Computed values

Q: What does r²SCAN+rVV10 give for the reaction HfCl4 → HfCl3* + Cl* (opening one of the surface's Si-O bonds) on α-cristobalite SiO$_{2}$(101) slab terminated with OCH$_{3}$ at 4.9 groups/nm² (cell footprint 1.63 nm²)?
A: The Hf–O bond length of the newly formed bond in the product is 1.97 Å and the Cl–Si bond length of the newly formed bond in the product is 2.03 Å.

Task: estimate the r²SCAN+rVV10 result for the reaction O-H* + HfCp(NMe2)3 → O-Hf(NMe2)3* + CpH (HfCp(NMe2)3 = (cyclopentadienyl)tris(dimethylamido)hafnium) on wurtzite-type CoO(0001) surface with a bridging OH coverage of 5.7 nm⁻² (model of the native oxide of Co) (cell footprint 1.40 nm²).
Answer: Hf–O bond length of the newly formed bond in the product 1.95 Å